DFT results

aqueous half-reaction [RuF2(OH)3(H2O)]⁻ + e⁻ ⇌ [RuF2(OH)3(H2O)]²⁻; LC-ωPBE-D3(BJ)/SMD//B3LYP-D4 with no outer waters and a literature proton hydration energy (remark: the same calculation in ωB97M-V/SMD missed its lab check; the method's mean absolute error on like measurements is 0.44 V); standard reduction potential vs SHE -0.40 V
the aqueous half-reaction [RuF(OH)4(H2O)]⁻ + H⁺ + e⁻ ⇌ [RuF(OH)3(H2O)2]⁻; PBE0-D3(BJ)/SMD//B3LYP-D4 with no outer waters (remark: the same calculation in ωB97M-V/SMD missed its lab check; the method's mean absolute error on like measurements is 0.38 V); standard reduction potential vs SHE 0.18 V
aqueous half-reaction [MoO2F2(H2O)2] + e⁻ ⇌ [MoOF2(OH)2]⁻ + H2O; ωB97M-V/C-PCM//B3LYP-D4 with no outer waters and a literature proton hydration energy (remark: the same calculation in ωB97M-V/SMD missed its lab check); standard reduction potential vs SHE 0.36 V
the aqueous half-reaction [FeCl3(H2O)3] + e⁻ ⇌ [FeCl3(H2O)3]⁻; PBE0-D3(BJ)/SMD//B3LYP-D4 with 12 explicit outer waters (remark: the method's mean absolute error on like measurements is 0.19 V); standard reduction potential vs SHE 0.74 V